{"formula": "ScPtP", "sg": "Pnma", "xc": "r2SCAN", "localized surface plasmon resonance quality factor −ε_1/ε_2 at 532 nm": 0.00, "optical reflectance for 532 nm light [%]": 50, "visible light transmittance of a film 10 nm thick [%]": 20}